cubic AlP [F-43m], in tension along [111], other stresses relaxed / r2SCAN / lowest phonon frequency (over a small supercell's wavevectors without the translations, negative if imaginary, at 15% tensile strain): 3.83 THz
monoclinic ZrO2, Ti_Zr-V_O pair, charge -1, spin 1/2, on the O site with 3 Zr at a mean 2.09 Å, about C1 symmetry, nucleus: Ti with 6 O at 2.04 to 2.40 Å, part of the defect and with the most spin / DD-PBE0 on HSE06 geometries / net spin on the atom (in its Voronoi cell): 1.065 electrons
cubic Ta [Im-3m], Zn dissolved / RPBE on r²SCAN geometries (remark: the same calculation in r2SCAN missed its lab check) / equilibrium activation energy of diffusion as an interstitial, from its most stable site: 3.66 eV
freestanding (110)-oriented rutile GeO2 (P42/mnm) film 4 cation layers thick, 2×1 cell, with 4 HF taken up on each face per 36 Å² cell / r²SCAN+rVV10 (remark: not checked against measurements) / mean bond length in cation layer 1 (counted from the surface, mean of both faces): 1.880 Å / mean bond length in cation layer 2 (counted from the surface, mean of both faces): 1.887 Å
m-hafnium oxide, Tc-on-Hf substitution, charge -2, spin 1/2, about C1 symmetry, nucleus: O with 3 Hf at 2.10 to 2.19 Å and 1 Tc at 2.33 Å, 2.33 Å from the atom with the most spin / PBEsol on HSE06 geometries / isotropic ¹⁷O hyperfine coupling a: -9.74 MHz / axial ¹⁷O hyperfine coupling b (A∥ = a + 2b): -1.84 MHz / quadrupole coupling eQVzz/h of ¹⁷O: -1.24 MHz / net spin on the atom (in its Voronoi cell): 0.012 electrons
TiSi2 [Cmcm], randomly placed interstitial O atoms, 3.0 per 100 lattice sites, begun on the site that a later DFT search found, atoms at rest, averaged over directions / r²SCAN + Kubo-Greenwood on PBEsol geometries (remark: not checked against measurements; the extrapolation to zero broadening is over 20% unsure) / residual resistivity: 73.0 μΩ cm / residual resistivity per defect concentration: 24 μΩ cm per % of sites
elementary step Rh(CH2CHCH2)(CO)2* → Rh(CH2CHCH2)(CO)* + CO* on the Al/Rh termination of RhAl(110) in the presence of 15.8 preadsorbed Rh atoms/nm², 1.01 nm² cell / rev-vdW-DF2 (remark: this method missed its lab check on clean surfaces' barriers) / energy of the transition state relative to the gas-phase reactant: -3.58 eV / energy of the transition state less that on the clean surface, both relative to the gas: -0.91 eV
near-interface O dangling bond (one Si back-bond) for SiO2 on Si0.5Ge0.5(001) biaxially strained to the Si lattice constant, 5.3 Å into the amorphous SiO2 from interface 1, total charge 0, reaction: O-H + H′2 → O-H′ + HH′ / HISS + transition-state theory with a kT/h prefactor (remark: one path at one site in one model; the reactants have a lower arrangement; the same calculation in HSE06 missed its lab check) / log10 of the zero-point-corrected forward rate per second (at 125 °C): -24.5 / log10 of the zero-point-corrected forward rate per second (at 400 °C): -9.0
reaction ZrF4* + AlH2* → AlH2F* + ZrF3* on Al-terminated D023-ZrAl3(110) / RPBE//rev-vdW-DF2 (remark: this method puts whole depositions too far uphill) / reaction energy (each species adsorbed separately): 0.29 eV
the reaction Al(C2H5)3* → Al(C2H5)2* + C2H5* on Al/Ni-terminated NiAl(110) precovered with 0.6 iPr-amd per nm², 1.64 nm² cell, iPr-amd: N,N'-diisopropylacetamidinate / rev-vdW-DF2 (remark: this method missed its lab check on clean surfaces' barriers; the clean surface's cell may differ in width) / energy of the transition state less that on the clean surface, both relative to the gas: -0.03 eV
Pbcn-phase HfO2 with La and Nb substituting 6.25% and 6.25% of the cations, respectively, clamped to the polar phase's (001) plane at -2% biaxial strain, in its own lowest orientation, one quasi-random Hf28La2Nb2O64 cell / r²SCAN+rVV10 / effective coordination number of O: 2.8 / mean bond length of O: 2.081 Å
gaseous Mo(NH2NH)Cp(CO)3 / ωB97X-D3(BJ) / dipole moment: 1.90 D